First-principles data

1. delta-tungsten mononitride: DFT-r2SCAN heat of formation -0.16 eV/atom [observed: formation enthalpy = -24.5 kJ/mol (δ, WC-type, 298 K)]
2. TiPtSiGe [Pmc21, orthorhombic]: PET-OMAD-S (machine-learned potential) (remark: doubtful: it relaxed to a cell whose proportions differ from the given one's by over 8%) heat of formation -0.57 eV/atom
3. Fe2SeTe [P-6m2]: DFT-PBE heat of formation 0.02 eV/atom
4. SnSTe [P3m1, trigonal]: PBEsol+D3 (remark: doubtful: it includes the strain energy of another functional's geometry) heat of formation -0.23 eV/atom
5. ScIn3O6 [R3]: DFT-r2SCAN heat of formation -2.35 eV/atom
6. SnCSi [P3m1, trigonal]: SevenNet-0 (machine-learned potential) heat of formation 0.54 eV/atom
7. Ga2Al3NP4 [Cm]: DFT-PBE (remark: doubtful: it includes the strain energy of another functional's geometry) heat of formation -0.56 eV/atom
8. 3R-tungsten disulfide [R3m, rhombohedral], ultrathin sheet, layer number N = 1: r2SCAN+rVV10 (remark: doubtful: it includes the strain energy of another functional's geometry) heat of formation -0.91 eV/atom